transition-state theory on rev-vdW-DF2//r²SCAN+rVV10 run on bare cobalt(0001), reaction CoCp(CO)2 → Co(C5H5)(CO)* + CO* (CoCp(CO)2 = dicarbonyl(cyclopentadienyl)cobalt) at a full inhibitor layer of acetylacetone (enol) (bound by Hacac → C5H7O2* + ½ H2; 2.7 per nm²), cell footprint 1.47 nm², gas pressure set to 10 Pa (remark: not checked against measurements; from a constrained structure, not a true saddle; the inhibitors move aside, over an unknown barrier; the top may be a constrained point on the way into the layer; with estimated vibrations) finished: log10 of the net rate per site in s⁻¹, ignoring competing reactions (150 °C) = -14.5, log10 of the net rate per site in s⁻¹, ignoring competing reactions (250 °C) = -12.0, log10 of the net rate per site in s⁻¹, ignoring competing reactions (350 °C) = -10.3
transition-state theory on HSE06-D3(BJ)//r²SCAN+rVV10 run on hydroxylated monoclinic ZrO2(-111), with 4.5 bridging OH per nm², reaction MoCl5 → MoCl4* + Cl* at a full inhibitor layer of acetylacetone (enol) (bound by Hacac + OH* → C5H7O2* + H2O; 3.0 per nm²), 1.33 nm² cell, gas at 10 Pa (remark: not checked against measurements; from a constrained structure, not a true saddle; the adsorbed precursor is ionized, so this holds only at about one per cell; the inhibitors move aside, over an unknown barrier; the top may be a constrained point on the way into the layer; with estimated vibrations) finished: log10 of the rate constant of the reaction from the adsorbed state in s⁻¹ (400 °C) = 0.0